First-principles data

Formula & Space group & System & Method & Remark & Cell volume per atom [Å3/atom] \\
\hline
tetragonal Sr$_2$ZrSnO$_6$ & P4/mmm, No. 123 & - & PBE & - & 14 \\
tetragonal SrAl$_2$TiO$_6$ & I$\bar{4}$2m, No. 121 & - & rigid-ion Morse (force field) & doubtful: it relaxed to a cell whose proportions differ from the given one's by over 8% & 11 \\
orthorhombic TaNbO$_4$ & Pmmm, No. 47 & -2.4% [010] uniaxial strain & r²SCAN & - & 12 \\
AlB3N4 & P-4m2 & -3% biaxial strain in the (110) plane & GFN1-xTB (tight binding) & - & 7 \\